Calculated properties

c-BN, Mg–Mg complex (Mg_{B}–Mg_{B}), charge 0, spin 1, about C2v symmetry, nucleus: B with 4 N at 1.47 to 1.59 Å, 1.47 Å from the atom with the most spin, mean of 2 alike | r2SCAN on HSE06 geometries (remark: probably depends on the cell's size; in a test radical the isotropic part was over 25% off the all-electron value) | ¹¹B Fermi contact term A_iso -10.2 MHz | A_dip(¹¹B) (A∥ = A_iso + 2A_dip) 0.98 MHz